| Compound | Symmetry | Case | Theory | Result |
|---|---|---|---|---|
| Ca2AuCuP2 | P-6m2 | -1% biaxial strain in the (10-10) plane | r2SCAN | N(E) within ~0.2 eV of E_F 0.170 states/eV per atom; elastic strain energy 1.729 meV atom⁻¹; average in-plane stress (tensile positive) -1.456 GPa |
| MgAgPdZn | F-43m, cubic | - | r2SCAN | N(E) within ~0.2 eV of E_F 0.309 states/eV per atom; mean Fermi velocity ⟨v_F⟩ 11.57 10⁵ m/s; Drude plasma energy ħω_p averaged over directions 8.610 eV; directionally averaged resistivity–mean free path product 8.078 10⁻¹⁶ Ω m² |